Si(111) surface with each topmost Si atom capped by one OH, Cl atom (no bond to the surface; accepting 3 H bonds from O) of reacted ZrCl4 (split into Cl3Zr (on O) and Cl (with no bond to the surface)), adsorbate coverage of 0.87 per nm² | PBEsol ΔSCF on r2SCAN+rVV10 geometries (remark: not checked against measurements; an idealized termination; other products may be lower) | core-level Cl 2p3/2 binding-energy shift (relative to Cl bonded to Zr in gaseous ZrCl4): -3.84 eV
TMS-functionalized α-cristobalite SiO2(101) with 2.4 O-TMS and 2.4 OH per nm², Cl atom (bonded to Sn; Cl-Sn 2.34 Å) of intact adsorbed SnCl4, adsorbate coverage of 0.61 per nm² | PBEsol ΔSCF on r2SCAN+rVV10 geometries (remark: not checked against measurements; one of several forms of this termination) | core-level Cl 2p3/2 binding-energy shift (relative to Cl bonded to Sn in gaseous SnCl4): -2.23 eV
hydroxyl-terminated monoclinic HfO2 (-111) (terminal OH: 2.3 nm⁻², bridging OH: 2.3 nm⁻², H2O: 2.3 nm⁻²), Cl atom (in Cl3Si; bonded to Si) of reacted SiCl4 (split into Cl3Si (on Hf and O) and Cl (with no bond to the surface)), adsorbate coverage of 0.76 per nm² | PBEsol ΔSCF on r2SCAN+rVV10 geometries (remark: not checked against measurements; other products may be lower) | core-level Cl 2p3/2 binding-energy shift (relative to Cl bonded to Si in gaseous SiCl4): -3.51 eV
Ir(111), with a quarter layer of O in fcc hollows (2×2), Cl atom (bonded to Ir of the surface) of reacted MoCl5 (split into Cl4Mo (on Ir and O) and Cl (on Ir)), coverage 0.98 per nm² | RPBE ΔSCF on r2SCAN+rVV10 geometries (remark: not checked against measurements; other products may be lower) | core-level Cl 2p3/2 binding-energy shift (relative to Cl bonded to H in gaseous HCl, after adding the adsorbate-free surface's work function): -4.99 eV